LiBa₃Nb₂O₉ (P3̄m1), neutral point defect V_Ba (site 1 of 2), 45-atom supercell, elemental reference states; HSE (remark: doubtful: it includes the strain energy of another functional's geometry); formation energy 11.08 eV
NbNi₂Si₂ (I4/mmm), neutral point defect Nb_Ni, 25-atom supercell, elemental reference states; r²SCAN; formation energy 2.61 eV
Ti₂Al (P6₃/mmc), neutral point defect V_Ti (14-fold site), Al-rich limit, 36-atom supercell; r2SCAN+rVV10; formation energy 1.84 eV
La2Ir4Sn3Ge (P-4m2), neutral Ir interstitial, 30-atom cell, from the pure elements; HSE (remark: doubtful: it includes the strain energy of another functional's geometry); formation energy 0.90 eV
Al₆PAs₃Sb₂ (P3m1), neutral point defect V_As (site 1 of 3), 48-atom supercell, elemental reference states; GGA-PBEsol; formation energy 3.23 eV
YAu₂Al₂ (I4/mmm), neutral point defect Oᵢ, 25-atom supercell, elemental reference states; GGA-PBEsol; formation energy -2.51 eV
double perovskite Ca₂CoTeO₆, neutral point defect V_O (site 1 of 3), 40-atom supercell, elemental reference states; HSE; formation energy 3.33 eV
TaWS₂Se₂, neutral point defect V_Se (next to 1 Ta and 2 W) in a sheet, 36-atom supercell, elemental reference states; SevenNet-l3i5 (machine-learned potential); formation energy 1.73 eV
IrIn₅ (Pmma), neutral point defect V_In (site 1 of 4), In-rich limit, 24-atom supercell; r²SCAN; formation energy 1.21 eV
YRh₂Sn (P4/mmm), neutral point defect Rh_Y, 32-atom supercell, elemental reference states; r²SCAN; formation energy 2.75 eV
Zn₃GeSb₄ (I4̄2m), neutral point defect Ge_Zn (site 1 of 2), 32-atom supercell, elemental reference states; r²SCAN; formation energy -0.37 eV
NiAs-type NiPo, neutral point defect Poᵢ, Ni-rich limit, 32-atom supercell; GGA-PBEsol; formation energy 4.42 eV
In5Ga2P4As3 (Cm), neutral As vacancy (site 3 of 3), 42-atom cell, from the pure elements; mBEEF (remark: doubtful: it includes the strain energy of another functional's geometry); formation energy 2.52 eV
SrMgCu₂ (P6₃/mmc), neutral point defect Mg_Cu, 32-atom supercell, elemental reference states; PET-MAD-S 1.6 (machine-learned potential); formation energy 0.49 eV
Cu₂MnGeSe₄ (I4̄2m), neutral point defect Liᵢ, 32-atom supercell, elemental reference states; optPBE-vdW (remark: doubtful: it includes the strain energy of another functional's geometry); formation energy -0.91 eV
Sc₃Bi₂Se (C2/m), neutral point defect V_Bi (site 3 of 3), 36-atom supercell, elemental reference states; r2SCAN+SOC (remark: doubtful: it includes the strain energy of another functional's geometry); formation energy 2.84 eV